Calculated properties

r2SCAN on r2SCAN+rVV10 geometries predicts that an Al atom (bonded to 2 C and Cl, and to O of the surface) of intact adsorbed AlMe2Cl on bare a-Al2O3 (coverage 0.90 per nm²) (remark: one small patch, and a learned potential made the glass; at best metastable, as a reacted form is lower) has a ground-state partial charge on Al from Bader analysis of 2.32 e, a final-state Bader charge of Al, including the core-hole charge of 2.45 e and a Bader electron gain ΔN of the adsorbate in response to core ionization (overestimates the transferred charge) of 0.15.